DFT results

B2 RuV (Pm-3m, no. 221)
functional: DFT (LDA)
elastic stiffness coefficient c44: 109.4 GPa
Poisson's ratio (Hill): 0.367
longitudinal wave speed c_L in a polycrystal: 6.378 km/s
v_t (polycrystal): 2.922 km/s
Debye temperature derived from elastic moduli: 418.8 K

CdSSe₄ (Pmn2₁, no. 31), uniaxial [100] strain of +0.8%
functional: r2SCAN+D3(BJ)
directional harmonic mean hole mass ⟨1/m_h*⟩⁻¹: 0.538 m0
strain energy: 0.272 meV atom⁻¹
uniaxial stress σ (positive in tension): 0.386 GPa

ScTaO4 (Pc)
functional: DFT (LDA)
remark: doubtful: it includes the strain energy of another functional's geometry
E_f: -3.6 eV/atom

PbSnHfNbO6 (F-43m)
functional: DFT-PBEsol
DOS within ~0.2 eV of E_F: 0.408 states/eV per atom

TaHf₅C₄Si₂ (P-3m1, no. 164)
functional: PET-OMat-S (machine-learned potential)
lowest ω_opt(Γ) (< 0 if imaginary): 46.82 cm-1

orthorhombic CsPbBr3 (Pnma)
functional: DFT-r2SCAN
theoretical minimum direct band gap: 3.373 eV

MgAl₂PbO₆ (P4/mmm, no. 123)
functional: DFT-PBE
volume: 11 Å³/atom

HfMo₃S₈ (P-6m2, no. 187), constrained to the TiMo₃S₈ lattice
functional: PBE+D3(BJ)
DOS within ~0.4 eV of E_F: 0.113 states/eV per atom

Na₄CuPdF₈ (P-1, no. 2), (001) in-plane biaxial strain of +1.2%
functional: DFT-HSE06
theoretical E_gap: 3.5 eV

ScInN₂ (R-3m, no. 166)
functional: LAK
directional harmonic mean hole mass ⟨1/m_h*⟩⁻¹: 0.446 m0

NaLaTi₂O₆ (P4/mmm, no. 123), 9 GPa
functional: DFT-PBE
volume: 11 Å³/atom

ScBN2 (R3)
functional: r2SCAN+D3(BJ)
density: 2.985 g/cm3
mean nearest-neighbor separation: 1.609 Å
cell parameter a: 4.956 Å
lattice constant c: 19.72 Å
avg. NN distance at the Sc site (3 neighbors): 2.044 Å